Calculated properties

Calculations on ordered HfPtZn0.5Hg0.5 in P-1, No. 2 with HSE06 (remark: doubtful: the cell and its end members may not have kept one structure) yield a ΔE_mix vs. Cmcm HfPtZn and Cmcm HfPtHg of -18.06 meV/atom.